Computed values

Ag2CuSbTe4 in I-4 by DFT (PBEsol) -> calculated bandgap energy 0.00 eV
VMo3SSe7 in Pm by r2SCAN+D3(BJ) -> V/N 20.0 Å^3/atom
intermetallic MnCoPd2Ni8 in P-1, +1.6% isotropic strain within the (001) plane by DFT (PBEsol) -> V/N 11.6 Å^3/atom
zinc lutetium aluminum sulfide (ZnLuAlS4) in I-4 by PET-OMAD-S+D3(BJ) (machine-learned potential) -> V/N 20.0 Å^3/atom
VCrMoMn in P42/mmc by DFT (PBEsol) -> near-Fermi-level density of states (DOS, window half-width ≈ 0.2 eV) 0.689 states/eV per atom, spin polarization ratio near the Fermi energy -9.76 %, largest single-site spin moment (m_max) 0.456 μ_B
magnesium lanthanum bismuth oxide (Mg2LaBiO6) in R3, R3-type order, 62% pairs of dissimilar atoms by DFT (PBEsol) -> V/N 12.8 Å^3/atom
Al3BN3Sb in Amm2 by DFT (PBEsol) -> near-Fermi-level density of states (DOS, window half-width ≈ 0.2 eV) 0.151 states/eV per atom
magnesium mercury zinc sulfide (Mg2HgZnS4) in I-42m, sheared by +1.5% between the [100] and [001] axes by DFT (r2SCAN) -> harmonic mean of the directional hole effective masses 0.498 m₀, strain-induced change in total energy 0.510 meV/atom, shearing stress (τ) 0.484 GPa
zirconium tungsten nitride (Zr4WN4) in I4/m by DFT (r2SCAN) -> V/N 12.7 Å^3/atom
lithium niobium vanadium selenide (Li2NbVSe4) in P-6m2 by DFT (PBEsol) -> harmonic mean of the directional hole effective masses 0.973 m₀, isotropic shear modulus μ (Hill approximation) 50.73 GPa, VRH Young's modulus 123.2 GPa, second-order elastic constant C11 159.1 GPa, second-order elastic constant C12 41.36 GPa
ZnNi3 in I4/mmm by DFT (PBEsol) -> formation energy from the elements -0.12 eV atom⁻¹
lead magnesium zinc selenide (PbMg2ZnSe4) in Pm, in the PbCd2ZnSe4 lattice by GW (G₀W₀@r2SCAN) -> calculated Eg^dir 2.754 eV
intermetallic Co3Ni in P-6m2, at 16 gigapascals by TPSS -> calculated bandgap energy 0.00 eV
copper aluminum telluride (CuAlTe2) in I-42d, -3% isotropic strain within the (001) plane by hybrid DFT (HSE06) -> calculated Eg^dir 2.263 eV, harmonic mean of the directional hole effective masses 0.292 m₀, strain-induced change in total energy 11.25 meV/atom, average in-plane stress (σxx + σyy)/2 (tensile > 0) -2.261 GPa; vs observed: unstrained CuAlTe2 (I-42d): band gap 2.06 eV (approximate)
intermetallic Sc2AuGa3 in P3m1 by DFT-LDA (remark: doubtful: it includes the strain energy of another functional's geometry) -> formation energy from the elements -0.75 eV atom⁻¹
AuCu3-type LaPd3 by DFT (PBEsol) -> near-Fermi-level density of states (DOS, window half-width ≈ 0.2 eV) 0.238 states/eV per atom, mean Fermi speed 7.488 10⁵ m/s, isotropic Poisson ratio (VRH) 0.318, longitudinal sound velocity vl (polycrystalline) 4.371 km s⁻¹, transverse wave speed cT in a polycrystalline solid 2.261 km s⁻¹, Debye temperature from elastic constants 288.1 K